Computed values

Ge3 Mo1 Pd2 (110) surface (space group #26), 10.0 Å film by GGA-PBEsol → density of states within about 0.2 eV of the Fermi level 0.465 states/eV per atom
Ga1 Mg3 (11-20) surface (space group #187), 7.9 Å film by DFT-LDA (remark: doubtful) → density of states within about 0.2 eV of the Fermi level 0.393 states/eV per atom
Pd2 Rh1 V2 (space group #139) by vdW-DF-cx → density of states within about 0.2 eV of the Fermi level 0.749 states/eV per atom
As1 P3 (space group #8) by r²SCAN+rVV10 → density of states within about 0.2 eV of the Fermi level 0.061 states/eV per atom